Computed values

r2SCAN meta-GGA predicts that polar orthorhombic (Pca21) HfO2 with Gd on 3.12% of the cation sites and F on 1.56% of the anion sites (stress-free, one quasi-random Hf31GdO63F cell, uniform polarization reversal through the tetragonal structure) (remark: not checked against measurements) has a switching barrier of 81.6 meV per formula unit, an energy of the reversed state relative to the start, with the dopants left in place of 2.6 meV per formula unit and a spontaneous polarization (half the charge switched along c) of 50.2 μC/cm².

LC-ωPBE-D3(BJ)/SMD//B3LYP-D4 gives the aqueous reaction Si(OH)3(CH2CH3) + HF → CH3(CH3) + SiF(OH)3 (undissociated molecules at 1 mol/L in pure water, no explicit solvent) (remark: checked against only a few measurements; the continuum hydrates HF too weakly) a Gibbs energy of reaction at 25 °C of -134.8 kJ/mol.

r2SCAN+rVV10 predicts that a gain peak (mostly the O-H stretch of hydrogen-bonded OH bonded to two Al and Hf; the higher in wavenumber of 2 such) in the infrared difference spectrum (after less before, reacting groups only, field normal to the surface, 20 cm-1 line width) of the step O-H* + HfI4 → O-HfI3* + HI on surface-hydroxylated α-Al2O3(0001) with bridge-bonded OH at an areal density of 15.3 nm⁻² (cell covering 1.4 square nanometres) (remark: such values missed their lab check in r2SCAN+rVV10; the product may have lower forms) has a harmonic wavenumber of 3383 cm-1.

r2SCAN+rVV10//rev-vdW-DF2 gives the reaction CH3CH(CH3)CH2C(CH3)CH3* → CH3CH(CH3)CHC(CH3)CH3* + H* on Ru(10-15) (remark: not checked against measurements) a reaction energy (each species adsorbed separately) of -0.71 eV.